Calculated properties

[PBEsol] In₅AlPAs₅ (P1), neutral P on the As site (P_As) (site 2 of 5), 24-atom simulation cell: average outward relaxation of the first-neighbor shell around the defect = -0.056 Å, maximum host-atom displacement = 0.071 Å
[r2SCAN] Ba2SrTi3O9 (Pm), neutral Ti-on-Ba antisite (site 2 of 2), 30-atom cell: average outward relaxation of the first-neighbor shell around the defect = -0.032 Å, maximum host-atom displacement = 0.396 Å
[PBEsol] ordered Ge₀.₅Si₀.₅O₂ (C222₁), neutral Si vacancy (V_Si), 24-atom simulation cell: average outward relaxation of the first-neighbor shell around the defect = -0.268 Å, maximum host-atom displacement = 0.602 Å
[PBE] Ga₂NAs (P3m1), neutral N vacancy (V_N) (site 2 of 2), 32-atom simulation cell: average outward relaxation of the first-neighbor shell around the defect = -0.036 Å, maximum host-atom displacement = 0.445 Å
[PBE] Zr₃GeO₈ (I4̄2m), neutral Zr vacancy (V_Zr) (4-fold site), 24-atom simulation cell: average outward relaxation of the first-neighbor shell around the defect = 0.063 Å, maximum host-atom displacement = 0.282 Å
[PBE] In₂GaAs₂Sb (P3̄m1), neutral Sb vacancy (V_Sb), biaxial ε_∥ = -0.8%, (0001) plane in the ordered lattice's basis, cell size 24 atoms: average outward relaxation of the first-neighbor shell around the defect = 0.073 Å, maximum host-atom displacement = 0.086 Å
[r2SCAN] PtNiCuAl₃ (P4mm), neutral Pt vacancy (V_Pt), 24-atom simulation cell (remark: doubtful: the result may have an error that comes from the set-up or the analysis): average outward relaxation of the first-neighbor shell around the defect = -0.058 Å
[PBE] ordered Ge₀.₅Si₂.₅N₄ (I4̄), neutral Ge on the Si site (Ge_Si) (site 2 of 2), 28-atom simulation cell: average outward relaxation of the first-neighbor shell around the defect = 0.095 Å, maximum host-atom displacement = 0.095 Å
[PBE] LuYCo₄ (F4̄3m), neutral Y vacancy (V_Y), 24-atom simulation cell: average outward relaxation of the first-neighbor shell around the defect = -0.063 Å, maximum host-atom displacement = 0.583 Å
[PBE] Al3In (R-3m), neutral In-on-Al antisite, under -1.5% of biaxial strain in the (111) plane, 36-atom cell: average outward relaxation of the first-neighbor shell around the defect = 0.093 Å, maximum host-atom displacement = 0.170 Å
[r2SCAN] SrHfO₃ (Pnma), neutral Sr vacancy (V_Sr), 40-atom simulation cell: average outward relaxation of the first-neighbor shell around the defect = 0.192 Å, maximum host-atom displacement = 0.357 Å
[PBEsol] NbPS (Immm), neutral Nb vacancy (V_Nb), 30-atom simulation cell: average outward relaxation of the first-neighbor shell around the defect = -0.019 Å, maximum host-atom displacement = 0.095 Å